Calculated properties

| compound | symmetry | case | method | calculated Eg (direct) [eV] |
|---|---|---|---|---|
| BaBiCuSe3(010) slab | P21/m, no. 11 | 6.2 Å thick film | HSE06 hybrid DFT | 1.568 |